Task: estimate the r2SCAN meta-GGA result for interstitial H at the I1 stacking fault on (0001) in AlN [P6₃mc] (charge +1) (remark: not checked against measurements).
Answer: minimum segregation energy over sites in the planar fault, for the side of the polar fault on which the defect has the lower energy, negative if bound to the fault 0.012 eV and dopant segregation energy at the most favorable site near the fault, taken from the side of the polar fault with the lower dopant energy, negative values meaning segregation is favored -0.029 eV

Task: estimate the r2SCAN + one-dimensional multiphonon theory with HSE06 coupling result for an O interstitial (Oᵢ) in InGaZnO₄ [P2/m] (with its cations ordered, net spin 1 μB at charge -1 and 0 μB at charge -2) (remark: one charge is never the lowest (negative U); from an extrapolated curve; other routes probably dominate; such values missed their lab check badly, and real capture can be far faster).
Answer: direct MPE hole capture cross section at 300 K (initial charge -2) 2.2e-15 cm²

Task: estimate the r2SCAN meta-GGA result for cation-codoped polar orthorhombic ZrO₂ containing Y (12.5% of cation sites) and Mo (6.25% of cation sites) (stress-free, one quasi-random Zr26Y4Mo2O64 cell) (remark: not checked against measurements; uncertain, as one strain is very soft).
Answer: polycrystalline bulk modulus in the Hill approximation 165 GPa and shear modulus (Voigt–Reuss–Hill average) 87 GPa

Task: estimate the HSE06 hybrid DFT result for a substitutional B impurity at the Si site paired with a substitutional Ge impurity at the Si site (B_Si–Ge_Si) in alpha-quartz SiO₂ (charge +1, spin 1, about C1 symmetry, nucleus: B with 4 O at 1.41 to 1.46 Å, part of the defect, 1.46 Å from the atom with the most spin) (remark: HSE06, which gave the structure, may spread the hole too far; in a test radical the isotropic part was over 25% off the all-electron value).
Answer: a_iso(¹¹B) -18.5 MHz and b(¹¹B) (A∥ = a + 2b) 1.17 MHz

Q: What does DFT (PBEsol) give for the step along [010] on the Al-ended (100) surface of RuAl [Pm-3m] (unreconstructed, one layer high, from the vicinal (501) surface with terraces 14.9 Å wide, lowest-energy edge termination in PBEsol at midway chemical potentials, whose least coordinated atom is Al with 6 neighbours, with 0.5 more Al atoms per period than the crystal and its terraces would have)?
A: The step relaxation energy per period (unrelaxed minus relaxed) is -119 meV, the additional missing neighbours per period along the step compared with the terraces (within 3.09 Å) is 6, the period along the step edge is 2.98 Å and the step height is 2.98 Å.

Task: estimate the r2SCAN meta-GGA result for Ca₂Hg [Pnma] (r2SCAN structure, axes b < a < c).
Answer: areal ballistic conductance for transport normal to the (111) plane 0.385 ×10¹⁵ S/m²

Q: What does PBE0-D3(BJ) give for the gas-phase reaction PH2Ph → PH2 + Ph (remark: a structure keeps a stray imaginary mode)?
A: The R(P-C_LG) in the reactant, LG = leaving group is 1.834 Å, the total Wiberg-Mayer bond order to the leaving ligand is 0.99, the relaxed stretching force constant of the bond being broken is 304 N/m, the sum of Bader atomic charges over the leaving ligand in the reactant is -0.52 e and the vertical electronic dissociation energy (unrelaxed fragments) is 362 kJ/mol.

Task: estimate the DFT-LDA result for α-PbO2-type TiO2 with 1 Pb for Ti and 2 F for O in 8 formula units (lowest arrangement found, stress-free) (remark: the same calculation in r2SCAN+rVV10 missed its lab check; the α-PbO2-type cell is partly reconstructed; functionals give different forms of the α-PbO2-type cell; these methods wrongly put other TiO2 phases below rutile; the α-PbO2-type cell's phonons weren't tested).
Answer: total energy referenced to the rutile polymorph -6.3 meV per formula unit

Task: estimate the r2SCAN+rVV10 result for monoclinic (P21/c) HfO₂ where Gd and Sc occupy 6.25% and 6.25% of the cation sites and compensating vacancies occupy 3.12% of the O sites (stress-free, one quasi-random Hf28Gd2Sc2O62 cell).
Answer: average effective coordination number of O 3.4 and mean O bond length 2.128 Å

Task: estimate the LDA on r2SCAN geometries result for slip by 1/2[1-10] on (110) in CdS [F4̄3m] (remark: not checked against measurements).
Answer: γ_us (normal relaxation only) 668 mJ/m²

Q: What does rev-vdW-DF2 give for Cl-covered Co(0001) surface (atomic Cl adlayer) (0.85 nm² cell) (remark: not checked against measurements)?
A: The average formation energy per adsorbed species at 1.2 per square nanometre, relative to Cl₂ in the gas phase is -2.37 eV, the average formation energy per adsorbed species at 2.4 per square nanometre, relative to Cl₂ in the gas phase is -2.38 eV, the average formation energy per adsorbed species at 4.7 per square nanometre, relative to Cl₂ in the gas phase is -2.36 eV, the average formation energy per adsorbed species at 5.9 per square nanometre, relative to Cl₂ in the gas phase is -2.33 eV, the average formation energy per adsorbed species at 7.1 per square nanometre, relative to Cl₂ in the gas phase is -2.28 eV and the average formation energy per adsorbed species at 8.2 per square nanometre, relative to Cl₂ in the gas phase is -2.20 eV.

Q: What does r2SCAN+rVV10 give for an N atom (bonded to 2 C and Al, and to Ru of the surface; one of 3 alike) of intact adsorbed Al(NMe2)3 on bare Ru(0001) (coverage 0.99 per nm²)?
A: The interatomic distance between bonded N and C atoms is 1.47 Å, the interatomic distance between bonded N and Al atoms is 1.90 Å, the nitrogen–ruthenium bond distance to the surface is 2.28 Å and the z coordinate relative to the highest non-hydrogen atom of the slab without adsorbate is 2.4 Å.

Task: estimate the HSE06-D3(BJ)//r2SCAN+rVV10 result for the reaction O-H* + Ru(EtCp)(NC4H4) → O-Ru(EtCp)* + pyrrole (Ru(EtCp)(NC4H4) = (ethylcyclopentadienyl)(pyrrolyl)ruthenium) on amorphous Ta₂O₅ with 4.7 OH per 100 Å² of surface (1.27 nm² cell) (remark: not checked against measurements; one patch of a glass that a learned potential made; the slab has a lower form).
Answer: energy of the adsorbed products relative to the separated reactants -1.10 eV, E(separated products) − E(separated reactants) -0.07 eV, net reaction energy with reactants and products at infinite separation and the surface annealed -0.45 eV and product desorption energy 1.02 eV

Q: What does r2SCAN meta-GGA give for a Zn atom (bonded to 4 O; 2.60 Å from the defect) at an O vacancy holding two H (charge +2; as one H on metal and a hydroxyl; the missing O was bonded to 1 Ga and 3 Zn; nearest metals Ga at 1.7 Å, Zn at 2.0 Å, Zn at 2.1 Å, Zn at 2.4 Å and Ga at 3.3 Å) in amorphous phase of In-Ga-Zn-O with 1:3:6 cation stoichiometry (remark: not checked against measurements; a learned potential made the glass; includes a lasting rearrangement of the glass; without the cell's charged background, about 0.2 eV higher per unit of positive charge; with the core hole its sign may differ)?
A: The Zn 1s BE shift (initial state only) vs. mean Zn BE of the defect-free film is 0.07 eV and the initial-state zinc 1s core-electron binding energy minus that of the same atom without the defect is 0.19 eV.

Task: estimate the HSE06 hybrid DFT result for a substitutional Na impurity at the Ta site (Na_Ta) in LiNbO3-type LiTaO₃ (remark: this charge state isn't settled).
Answer: distance between Na and its nearest neighbor O in the -2 charge state 2.17 Å, off-centre displacement of the Na atom at charge -2 0.12 Å, distance between Na and its nearest neighbor O in the -4 charge state 2.18 Å and off-centre displacement of the Na atom at charge -4 0.13 Å

Task: estimate the ωB97M-V//r2SCAN+rVV10 result for the reaction O-H* + HfCl4 → O-HfCl3* + HCl at a full inhibitor layer of (dimethylamino)trimethylsilane (bound by SiMe3(NMe2) + H* → SiC3H9* + C2H7N; 2.7 per nm²) on amorphous MoO₃ surface bearing 4.1 OH groups per square nanometer, a model of the native oxide on Mo metal (1.46 nm² cell) (remark: not checked against measurements; a surface atom is drawn up, over an unknown barrier; from a constrained structure, not a true saddle; one patch of a glass that a learned potential made; the products lie above the transition state).
Answer: E_TS relative to the separated reactants -0.46 eV and inhibitor-induced shift in transition-state energy (inhibited minus uninhibited surface, each at its best site) -0.02 eV

Q: What does r2SCAN meta-GGA give for the symmetrical tilt grain boundary (224̄1)[11̄00] in hcp osmium?
A: The r_max of interstitial sites (site centre to nearest nucleus) is 2.10 Å.

Q: What does a collision-limit estimate on r2SCAN-D4//PBE0-D3(BJ) give for the gas-phase reaction NbCl4(NEt2) → NbCl4 + NEt2 (remark: not checked against measurements)?
A: The maximum possible log10 k∞ at 200 °C, k∞ in s⁻¹ is -6.4, the maximum possible log10 k∞ at 300 °C, k∞ in s⁻¹ is -1.8 and the maximum possible log10 k∞ at 400 °C, k∞ in s⁻¹ is 1.4.

Task: estimate the r2SCAN meta-GGA result for an O atom (bonded to 1 Ga and 3 Zn at 1.82 to 2.03 Å) in amorphous In-Ga-Zn oxide (In:Ga:Zn = 2:2:1) (defect-free, quenched sample 4) (remark: such values missed their lab check; a learned potential made the glass).
Answer: electric quadrupole coupling constant C_Q of the O-17 nucleus -2.98 MHz and asymmetry η_Q of the quadrupole coupling tensor 0.77

Task: estimate the r2SCAN on r2SCAN+rVV10 geometries result for Mo-site-doped 2H-MoTe₂ (P63/mmc) with an atomic ratio Ta/(Mo + Ta) of 3.12% (4.1×10²⁰ cm⁻³) (bulk layered crystal, periodic array of neutral dopants, at the undoped r2SCAN+rVV10 lattice, no spin-orbit coupling) (remark: not checked against measurements).
Answer: energy of the conduction valley at K relative to the band edge (undoped host) 0.139 eV, change on doping in the energy of the conduction valley at K relative to the band edge 0.004 eV, depth of the valence valley at K below the valence band edge (undoped host) 0.071 eV and change on doping in the depth of the valence valley at K below the valence band edge -0.031 eV

Q: What does r2SCAN on PBEsol geometries give for S on Ir's site at the 1/2⟨110⟩ 60° dislocation in Ir [Fm3̄m] (Burgers vector 1/2⟨110⟩, line along ⟨110⟩, glide plane (111), one defect per 8.1 Å of line) (remark: this method missed its lab check in other metals)?
A: The binding energy to the dislocation (positive = attractive) is 1.49 eV.

Task: estimate the rev-vdW-DF2 result for substitutional Cr on the W site with an adjacent H adatom in freestanding single-layer 2H-WS₂ (remark: not checked against measurements).
Answer: formation energy when neutral (from bcc Cr, H2 gas and bcc W) 1.72 eV

Task: estimate the PBE0-D3(BJ)//ωB97X-D3(BJ) result for the gas-phase dissociative ionization e⁻ + Ru(EtCp)Me → RuMe + EtCp⁺ + 2 e⁻ (remark: not checked against measurements; a ground state's spin is unsure).
Answer: thermochemical onset at 0 K 11.57 eV

Task: estimate the PBE0-D3(BJ) result for gaseous [BCl2I]2.
Answer: R(B-Cl), central atom-ligand 1.734 Å, R(B-I), central atom-ligand 2.121 Å, IAO charge on the central B -0.02 e, atoms-in-molecules (AIM) charge of the central B atom 1.62 e and distance between the two central atoms 4.124 Å